| Formula | Space group | Case | experimental value | Method | Energy of formation [eV/atom] |
|---|---|---|---|---|---|
| Cs<sub>3</sub>AsO<sub>4</sub> | Fmm2 | - | Cs3AsO4 (phase not stated): formation enthalpy -1668.5 kJ/mol (298.15 K) | DFT-r2SCAN | -1.80 |
| BeLi<sub>6</sub>O<sub>4</sub> | Cmcm | - | - | DFT-r2SCAN | -2.14 |
| TcTiH | P4/mmm | - | - | DFT-r2SCAN | -0.35 |
| Bi<sub>2</sub>SrLiBr | I4/mmm | - | - | r²SCAN+rVV10 | -1.09 |
| Tl<sub>2</sub>S | P6<sub>3</sub>/mmc | - | Tl2S (anti-CdI2 type): formation enthalpy -97 kJ/mol | HSE06+D3 | -0.32 |
| Pb<sub>3</sub>O<sub>6</sub>S | P2<sub>1</sub>/m | - | formation enthalpy -334.4 kcal/mol (298 K) | r²SCAN+rVV10 | -1.50 |
| BaLi<sub>12</sub>Ge<sub>4</sub> | Im-3 | - | - | DFT-r2SCAN | -0.12 |
| Hf3B2C2 | R-3m | - | - | DFT-r2SCAN | -1.04 |
| Pt<sub>2</sub>Mg<sub>2</sub>Ba | I4/mmm | - | - | DFT-PBE | -0.77 |
| Ti<sub>3</sub>Bi<sub>4</sub>O<sub>12</sub> | R3 | - | - | DFT-r2SCAN | -2.24 |
| Zr<sub>19</sub>Al<sub>5</sub>N<sub>24</sub> | P3m1 | - | - | DFT-r2SCAN | -1.83 |
| SiC | R-3m | - | SiC (phase not stated): formation enthalpy -65.3 kJ/mol, or -0.338 eV/atom (298 K) | r²SCAN+rVV10 | 0.57 |
| HoPd2Ge | #62 | - | - | DFT-r2SCAN | -0.95 |
| Cu<sub>2</sub>HoLiCl<sub>6</sub> | Pmn2<sub>1</sub> | without spin polarization | - | DFT-r2SCAN | -1.67 |
| AlKGe | P4/nmm | - | - | DFT-r2SCAN | -0.28 |
| Rh<sub>2</sub>YLu | Amm2 | - | - | DFT-r2SCAN | -0.83 |
| MgThS3 | Cmcm | - | - | DFT-HSE06 | -1.96 |
| Cd<sub>2</sub>PCl | I-42d | - | - | r²SCAN+rVV10 | -0.57 |
| OsZrTe | F-43m | - | - | DFT-PBE | -0.42 |
| InNaBr<sub>2</sub> | R-3m | - | - | r²SCAN+rVV10 | -1.22 |
| Sn<sub>3</sub>SrBa<sub>3</sub>Si | Cm | - | - | DFT-PBEsol | -0.65 |
| MoTiScN | R3m | - | - | DFT-r2SCAN | -0.87 |
| Al<sub>3</sub>ZnCa<sub>2</sub> | R-3m | - | - | DFT-PBEsol | -0.32 |
| Mg<sub>4</sub>SrSb<sub>2</sub>Te<sub>2</sub> | P-3m1 | - | - | optB86b-vdW | -0.79 |